Simulation summary

compound	symmetry	theory	plasma frequency [eV]	rms Fermi velocity [×10⁵ m/s]	resistivity times mean free path [×10⁻¹⁶ Ω m²]	lowest plasma frequency [eV]	highest plasma frequency [eV]	resistivity times mean free path along best axis [×10⁻¹⁶ Ω m²]
Ir4Rh3	I4/mmm	DFT-r2SCAN	8.47	6.46	4.69	7.31	8.99	4.09
In3Pd2Ba2	C2/m	DFT-r2SCAN	3.39	4.69	22.3	2.75	4.06	16.6
ZnIr3Cr2	P4/mmm	DFT-r2SCAN	4.29	3.68	11.7	2.97	4.81	9.64
ScYSbSe	R3m	r2SCAN+rVV10	2.47	3.52	30.0	1.98	2.69	26.0
Rh2DyGe2	I4/mmm	DFT-r2SCAN	4.07	4.63	16.2	3.43	5.11	11.2
Rh2MnGe	P4/mmm	DFT-r2SCAN	3.34	4.20	20.0	2.61	4.45	11.7
ordered Hf0.75Zr0.25	P6_3/mmc	DFT-r2SCAN	4.04	4.79	15.0	3.91	4.30	12.5
Fe3V2Ta	P4/mmm	DFT-r2SCAN	4.32	3.68	10.4	3.06	4.83	8.51
Rh3BSb	P-1	DFT-r2SCAN	2.82	3.70	24.5	2.02	3.53	16.2
La5ZnSe4	I4/m	r2SCAN+rVV10	2.20	3.29	37.1	2.10	2.25	34.4
In2Au2Ag	P4/mbm	DFT-r2SCAN	7.06	11.5	12.0	6.29	8.38	8.91
NbTiSr2O6	P4/mmm	r2SCAN+U	3.48	5.29	21.9	3.44	3.50	21.2